Simulation summary

Ba3ScInN4 in P-1 by r²SCAN => magnetic moment 0.01 Bohr magnetons per atom
LiAlCr$_4$S$_8$ in F$\bar{4}$3m, #216 by r²SCAN => magnetic moment 0.00 Bohr magnetons per atom
CoRh$_3$O$_6$ in Pc, #7 by r2SCAN+U => magnetic moment 0.20 Bohr magnetons per atom
Ba$_2$Fe$_6$O$_{11}$ in C2, #5 by HSE06 => magnetic moment 0.00 Bohr magnetons per atom
Sr$_2$LaSi in Cmcm, #63 by r²SCAN (remark: the magnetic order is undecided) => magnetic moment 0.14 Bohr magnetons per atom
Mn$_4$Fe$_3$Sb$_3$ in P$\bar{3}$m1, #164 by r2SCAN+rVV10 => magnetic moment 0.23 Bohr magnetons per atom
VWSi$_2$ in Pm, #6 by r²SCAN => magnetic moment 0.00 Bohr magnetons per atom
Co$_4$Sn$_5$ in P4/mmm, #123 by r²SCAN (remark: the magnetic order is undecided) => magnetic moment 0.00 Bohr magnetons per atom
LaIn$_3$O$_6$ in P$\bar{3}$m1, #164 by r²SCAN => magnetic moment 0.00 Bohr magnetons per atom
Au$_2$HfO$_5$ in Pmn2$_1$, #31 by r²SCAN => magnetic moment 0.00 Bohr magnetons per atom
SnWO$_4$ in Pnna, #52 by HSEsol => magnetic moment 0.00 Bohr magnetons per atom
V$_2$MoO$_7$ in P$\bar{1}$, #2 by r2SCAN+U+rVV10 (remark: the magnetic order is undecided) => magnetic moment 0.20 Bohr magnetons per atom